{"compound": "MgTiCo2", "space_group": "No. 225", "method": "DFT (r2SCAN)", "interband ε2 (3 eV)": 21, "interband ε2 (5 eV)": 5.9}
{"compound": "RbMgTiF6", "space_group": "Imma", "method": "r²SCAN+U", "energy of formation [eV per atom]": -3.63}